DFT results

crystal	symmetry	system	method	result
trigonal ordered TiSTe0.5Se0.5	P3m1	-	optB88-vdW	ΔE_f -1.29 eV/atom
AgNa4Cl5	Immm	-1.5% biaxial strain in the (001) plane	DFT-PBEsol	maximum first-shell bond length around chlorine 2.806 Å; strain along the (001) plane normal 1.393 %